Calculated properties

Within PBE0, LiScS2 [P-6m2] is found to have a theoretical band gap of 2.6 eV.

VNbTa$_{2}$O$_{10}$ [Pm, #6] (ε_[001] = +0.75%, uniaxial) was studied in PBE, where its longest distance from Ta to its first shell of neighbours equals 2.273 Å and its mean transverse strain equals -0.272 %.

Within SevenNet-0 (machine-learned potential), TaLi$_{2}$SbO$_{6}$ [R3, #146] ((11$\bar{2}$0)-plane biaxial strain: +2.4%) is found to have a volume of 11 Å³/atom.

Ti$_{4}$WC$_{5}$ [R$\bar{3}$m, #166] ((10$\bar{1}$0)-plane biaxial strain: +3%) was studied in PBE, where its volume equals 11 Å³/atom.